Simulation summary

layered hexagonal (held flat) AlN with Be on 8.33% of the cation sites and Sn on 8.33% of the cation sites, stress-free, one quasi-random Al40Be4Sn4N48 cell / r2SCAN+rVV10 (remark: not checked against measurements) / energy relative to the wurtzite-type (B4) structure: 254.0 meV per formula unit
aqueous [Cu(C6H8N3O2)(H2O)], distorted trigonal planar, singlet, ligand bound by 1 amine N and 1 ring N, protonated at ring N; ligand, in any protonation state: L-histidinate / ωB97M-V/SMD//B3LYP-D4 with no outer waters / Wiberg bond order between copper and the coordinated ring nitrogen: 0.23 / Cu-N(amine) bond order (Wiberg): 0.13 / Wiberg bond index for Cu–O(aqua): 0.14
ferroelectric orthorhombic hafnium(IV) oxide, Zr–Sc complex (Zr_Hf–Sc_Hf), charge 0, spin 1/2, about C1 symmetry, nucleus: Hf with 7 O at 2.03 to 2.24 Å, 2.24 Å from the atom with the most spin / PBEsol on HSE06 geometries (remark: the electron may be partly the host's own; the isotropic part lacks core polarization) / isotropic hyperfine coupling constant of ¹⁷⁷Hf: -11.7 MHz / ¹⁷⁷Hf dipolar HFC A_dip (A∥ = A_iso + 2A_dip): 0.01 MHz
wurtzite AlN (space group P63mc), S on N's site next to a vacancy of N, in its lowest form at each charge / HSE (remark: not checked against measurements) / defect relaxation volume in charge state -1 at EF = E_VBM: 14.4 Å³ / ΔV_rel (q = -1, EF = EC): 7.4 Å³ / strain derivative of the defect formation energy, dE_f/dε, for biaxial tension in the (001) plane, q = -1, EF at the VBM: -331 meV/% / rate of change of the formation energy with uniaxial-stress tensile strain along [100], q = -1, Fermi energy at the valence band edge, lowest value over orientations: -173 meV/% / formation energy change per unit tensile strain under [100] uniaxial stress, highest value over orientations, q = -1, EF at the valence band maximum: -71 meV/%
amorphous ternary oxide containing indium and gallium in a mole ratio of 2 to 1, O atom (bonded to 2 In and 1 Ga; 3.17 Å from the defect) at an O vacancy holding one H (charge -1; as H on metal; the missing O was bonded to 1 In and 2 Ga; nearest metals Ga at 1.7 Å, Ga at 1.9 Å, In at 1.9 Å, In at 3.2 Å and In at 3.3 Å) / HSE06 on r2SCAN geometries (remark: such values missed their lab check; a learned potential made the glass; it may ionize in a larger cell; metals trap two of the electrons, and in HSE06 such forms are almost never as stable as charge +1; the sign means little, as η is near 1) / C_Q (e²qQ/h) of ¹⁷O: 4.82 MHz
hydroxylated bixbyite In2O3(111) substrate with 3.4 × 10¹⁴ bridging OH groups/cm², O atom (in C2F3O2; bonded to C, and to In of the surface; one of 2 alike) of the adsorbed product of the step OH* + CF3COOH → O2CCF3* + H2O, areal coverage of 0.56 per square nanometer / PBEsol ΔSCF on r2SCAN+rVV10 geometries (remark: not checked against measurements; the product may have lower forms) / ΔBE(O 1s) vs. O bonded to C in CF3COOH(g): -2.81 eV
TiB2 (space group P6/mmm), interstitial F, most stable site, F next to 1 B and 3 Ti, F taken from HF with release of H2 / r2SCAN+rVV10 on rescaled r2SCAN geometries (remark: not checked against measurements) / E_sol (no ZPE): 6.46 eV / ZPE-corrected solution energy (ZPE from r2SCAN): 6.44 eV
amorphous ternary oxide containing gallium and zinc in a mole ratio of 1 to 2, O atom (neighbours Ga at 1.96 Å (which has 4 O), Zn at 2.02 Å (4 O), Ga at 2.07 Å (4 O), Zn at 2.10 Å (4 O); 2.48 Å from the defect) at an O vacancy (charge +2; the missing O was bonded to 1 Ga and 3 Zn; nearest metals Ga at 2.1 Å, Zn at 2.3 Å, Zn at 2.4 Å, Zn at 2.5 Å and Zn at 3.2 Å) / LAK ΔSCF on r2SCAN geometries (remark: not checked against measurements; a learned potential made the glass; without the cell's charged background, about 0.2 eV higher per unit of positive charge) / O 1s XPS binding energy shift vs. the mean over O atoms in the defect-free film: 0.90 eV
amorphous oxide with a metal composition of In:Ga:Zn = 3:2:1, O atom (bonded to 1 In, 1 Ga and 1 Zn; to 1 In, 1 Ga and 2 Zn without the defect; 3.30 Å from the defect) at an O vacancy with one H 2.4 Å away (charge -1; as H on metal; the missing O was bonded to 1 In, 1 Ga and 2 Zn; the metals nearest to the vacant site are In at 1.7 Å, In at 1.9 Å, Ga at 2.5 Å, In at 2.5 Å and In at 3.4 Å) / LAK on r2SCAN geometries (remark: such values missed their lab check; a learned potential made the glass; it may ionize in a larger cell; metals trap two of the electrons, and in HSE06 such forms are almost never as stable as charge +1) / C_Q (e²qQ/h) of ¹⁷O: -3.76 MHz
platinum (space group Fm-3m, no. 225), tensile loading in the [100] direction, uniaxial stress state / r²SCAN (remark: a lower, probably false magnetic state was set aside) / E_strain at tensile strain ε = 1%: 0.6 meV/atom / E_strain at tensile strain ε = 2.5%: 3.8 meV/atom / E_strain at tensile strain ε = 5%: 15.8 meV/atom
titanium monosilicide (space group Pnma, no. 62), bound He–vacancy pair, with the vacancy on the Si site, / r2SCAN+rVV10 on rescaled r2SCAN geometries (remark: not checked against measurements) / common logarithm of the vacancy content per matrix atom that puts half of the He in He–vacancy complexes at 100 °C: -39.8 / common logarithm of the vacancy content per matrix atom that puts half of the He in He–vacancy complexes at 400 °C: -22.1 / common logarithm of the vacancy content per matrix atom that puts half of the He in He–vacancy complexes at 800 °C: -14.0
Ge(100)-(2×1) surface made up of H–Ge–Ge–SH dimers with all SH groups on one side of the row, band of the Mo-Cl stretch of Cl bonded to Mo (mixed with the skeletal bend at Mo bonded to Cl, two O and S; one mode per cell) at the reacting site after the step S-H* + MoO2Cl2 → S-MoO2Cl* + HCl, slab model with a cell area of 1.3 nm² / r2SCAN+rVV10 (remark: the product may have lower forms) / harmonic vibrational frequency: 417 1/cm / harmonic frequency with H replaced by D: 419 1/cm
rhombohedral lanthanum aluminium oxide (space group R-3c, no. 167), Cu interstitial / r2SCAN with HSE06 band edges (remark: a lower state may be missing) / zero-phonon energy for electron capture at a centre of charge +2: 2.98 eV / Franck–Condon shift for electron capture at charge +2: 1.15 eV / average phonon energy for electron capture in charge state +2: 75 meV / classical activation energy for non-radiative electron capture by a centre of charge +2: 0.73 eV / spectral width of the emission at T = 300 K (e⁻ capture, initial q = +2): 0.73 eV
alpha-gallium mononitride, Mn–Li complex (Mn_Ga–Li_Ga), q = 0, S = 1, approx. Cs point group / r2SCAN on HSE06 geometries / integrated spin density summed over all Ga sites: 0.11 electrons / integrated spin density summed over all Li sites: 0.00 electrons / integrated spin density summed over all Mn sites: 1.95 electrons / integrated spin density summed over all N sites: -0.06 electrons
In adatom on single-layer 1T-HfS2 / r2SCAN+rVV10 (remark: this method missed its lab check on barriers; may depend on the cell and k-mesh) / hopping barrier along the easiest diffusion direction: 0.107 eV
one Pb adatom on unsupported graphene with a divacancy whose 4 edge carbons are replaced in alternation by N and O / r2SCAN+rVV10 (remark: not checked against measurements) / barrier to cross the sheet from its landing position: 2.80 eV
amorphous ternary oxide containing indium and gallium in a mole ratio of 1 to 1, O atom (bonded to 3 In and 1 Ga; 2.43 Å from the defect) at interstitial H (charge +1; as a hydroxyl; nearest metals In at 2.4 Å, Ga at 2.4 Å, Ga at 2.5 Å, In at 2.6 Å and In at 3.8 Å) / r²SCAN (remark: such values missed their lab check; a learned potential made the glass) / C_Q (e²qQ/h) of ¹⁷O: 3.35 MHz / EFG asymmetry parameter η: 0.56
sapphire (aluminum(III) oxide), Co on the Al site, charge +1, spin 1/2, about C3 symmetry, nucleus: O with 1 Co at 1.86 Å and 3 Al at 1.88 to 2.04 Å, 1.86 Å from the atom with the most spin, mean of 3 alike / HSE / ¹⁷O principal hyperfine coupling constant (smallest in magnitude): -2.71 MHz / oxygen-17 hyperfine interaction tensor eigenvalue with the middle absolute value: 14.0 MHz / ¹⁷O A-tensor eigenvalue of largest magnitude: -22.5 MHz / core correction A1c to the ¹⁷O Fermi-contact hyperfine coupling: -0.42 MHz
zinc-blende indium monophosphide (space group F-43m, no. 216), He interstitial, minimum-energy geometry along the jump path / HSE (remark: a rival form or path lies close; the same calculation in r2SCAN missed its lab check) / defect relaxation volume for q = 0: 3.9 Å³
an extra Ir atom in amorphous SiOₓ with x = 1.5, charge 0, mean over cells' lowest sites / PBEsol on r2SCAN geometries (remark: not checked against measurements; the glass is a bond-switching model) / solution energy relative to bulk Ir: 1.16 eV / solution energy referenced to the isolated Ir atom: -7.21 eV
amorphous SiO2 on amorphous InGaZnO4, O atom (bonded to 2 Ga at 1.82 to 1.88 Å and 1 Zn at 1.94 Å; 2.8 Å from the defect's centre; 5.6 Å into the amorphous InGaZnO4 from the interface) at an O vacancy with added F (charge +1; 6.4 Å into the amorphous InGaZnO4 from the interface) in a stack / HSE (remark: one small model of the interface) / IAO partial charge on O in the ground state: -0.90 e
gaseous MgI2, name: magnesium diiodide / binary-encounter-Bethe (BEB) theory on G0W0 levels//ωB97X-D3(BJ) (remark: not checked against measurements) / electron-impact TICS at 100 eV: 12.1 Å² / electron-impact TICS at 200 eV: 8.59 Å² / electron-impact TICS at 500 eV: 4.61 Å² / electron-impact TICS at 1000 eV: 2.70 Å²
nitrogen on the oxygen site with added hydrogen near the interface of a-Al2O3 on a-InGaZnO4, depth in a-InGaZnO4 = 2.7 Å, relative to interface 2 / TASK (remark: one site in one model; a metastable level in HSE06; the passivant doesn't stay bonded at the defect; a nearby site is lower; a lower state of another sort isn't counted; includes a wider rearrangement of the stack; an unsure charge correction; the same calculation in HSE06 missed its lab check) / +6/+5 CTL referenced to the VBM of amorphous InGaZnO4: 1.10 eV
Si2ON2 (space group Cmc21), interstitial Al / r2SCAN with HSE06 band edges (remark: a lower state may be missing; an unsure finite-size correction; the host's gap may be too narrow) / (−2/−3) charge transition level below the CBM: 1.01 eV
amorphous ternary oxide containing indium and gallium in a mole ratio of 1 to 2, In atom (bonded to 5 O; 2.91 Å from the defect) at an O vacancy (charge +2; the missing O was bonded to 2 In and 1 Ga; nearest metals Ga at 2.2 Å, In at 2.5 Å, Ga at 2.5 Å, In at 2.9 Å and In at 3.5 Å) / r²SCAN (remark: such values missed their lab check, which had only other elements; a learned potential made the glass) / ¹¹⁵In C_Q: 314 MHz / EFG asymmetry parameter η: 0.72
otherwise H-covered 3C-SiC(001)-2×1, reaction SiHCl3(g) → SiCl3* + H* (dissociative adsorption) at the two atoms of one dimer (bare Si and bare Si), 1.52 nm² simulation cell / transition-state theory on RPBE//r2SCAN+rVV10 (remark: r2SCAN+rVV10 missed its lab check on barriers) / log₁₀ of the rate of crossing the barrier from the gas, per free site, in s⁻¹, at p = 1 Torr and T = 1100 °C: -1.3 / log₁₀ of the rate of crossing the barrier from the gas, per free site, in s⁻¹, at p = 1 Torr and T = 1350 °C: -0.7 / log₁₀ of the rate of crossing the barrier from the gas, per free site, in s⁻¹, at p = 1 Torr and T = 1600 °C: -0.3
rutile tin(IV) oxide, Bi on the Sn site, charge 0, spin 1/2, about D2h symmetry, nucleus: Sn with 6 O at 2.06 to 2.07 Å, 4.75 Å from the atom with the most spin, mean of 4 alike / DD-PBE0 on HSE06 geometries (remark: the isotropic part lacks core polarization) / ¹¹⁹Sn isotropic hyperfine parameter: -36.1 MHz / ¹¹⁹Sn dipolar hyperfine coupling T (A∥ = a_iso + 2T): -0.18 MHz
non-crystalline InGaZnO4 formed by cooling at 3 kelvin per picosecond, O atom (bonded to 2 In and 1 Ga; 3.15 Å from the defect) at an O vacancy (charge +2; the missing O was bonded to 1 Ga and 2 Zn; nearest metals Zn at 2.2 Å, Ga at 2.7 Å, Zn at 2.8 Å, Zn at 3.0 Å and Ga at 3.5 Å) / r²SCAN (remark: not checked against measurements; a learned potential made the glass; includes a lasting rearrangement of the glass; without the cell's charged background, about 0.2 eV higher per unit of positive charge; with the core hole its sign may differ) / ΔEB(O 1s, initial state) with respect to the pristine-film O average: 0.57 eV / initial-state O 1s core-level binding energy shift relative to the same atom in the defect-free structure: 0.66 eV
ordered Mg0.125Zn0.875Se (space group F-43m, no. 216), Pt interstitial, ordered alloy / r²SCAN / nearest-neighbour Pt–Se distance, charge state +1: 2.38 Å / nearest-neighbour Pt–Zn distance, charge state 0: 2.36 Å
Si0.5Ge0.5(100)-(2×1), with one Cl on each dimer atom, one impact of a neutral 50 eV Ar atom, incident along the normal, aimed at a point 0.1 Å from the highest atom, which is Cl, on a line that passes 0.10 Å from Cl 2.0 Å above the top and 0.75 Å from Ge at the top, slab at 0 K / r2SCAN molecular dynamics (remark: the slab is thin for this impact; one trajectory, not a mean) / final Ek(remaining atoms) at t = 633 fs: 7.07 eV / end-of-run PE gain (after 633 fs): 19.78 eV / energy transferred to the surrounding solid, modelled by damping, over the full 633 fs trajectory: 21.71 eV
gas-phase silylation TS for SiH2I2 + Si2Cl6 → SiHI2SiCl3 + SiHCl3, singlet PES / ωB97X-D3(BJ) / magnitude of ν_imag: 207 1/cm / Si-Si bond length, additional bond between the reaction partners: 2.61 Å / Mayer bond order for the extra Si-Si bond linking the two reactants: 0.37 / Hirshfeld group charge Q of the atoms originating from the first reactant: 0.09 e
AlH(CH3)2I* → Al(CH3)2I* + H* on η2-CuAl(001) (Al/Cu-terminated, axis convention b < c < a) / r2SCAN+rVV10//rev-vdW-DF2 (remark: the same calculation in rev-vdW-DF2 missed its lab check; the barrier may be too low, as DFT didn't follow the whole path) / intrinsic activation energy of the surface step, from the adsorbed reactant: 0.65 eV